{"compound": "Pb2CaBrCl5", "space_group": "#8", "method": "r2SCAN+rVV10", "calculated energy gap [eV]": 4.15}
{"compound": "AlGaO2", "space_group": "Imm2", "method": "r2SCAN meta-GGA", "calculated energy gap [eV]": 3.16}
{"compound": "Ta2Cr2C3", "space_group": "#12", "method": "HISS", "calculated energy gap [eV]": 0.00}
{"compound": "Ga2Si2O7", "space_group": "#12", "system": "same cell size and shape as In2Si2O7", "method": "HSE06 hybrid DFT", "calculated energy gap [eV]": 3.88}
{"compound": "Ag3NbS2TeSe", "space_group": "Cm", "method": "WC", "calculated energy gap [eV]": 1.29}
{"compound": "CdHg2Zn2Se5", "space_group": "R3m", "method": "HSE06 hybrid DFT", "calculated energy gap [eV]": 0.80}
{"compound": "SnPb2SSe2", "space_group": "#164", "system": "-1% (10-10) biaxial strain", "method": "HISS", "calculated energy gap [eV]": 0.31}
{"compound": "SnAg", "space_group": "#51", "method": "HSE06 hybrid DFT", "calculated energy gap [eV]": 0.00}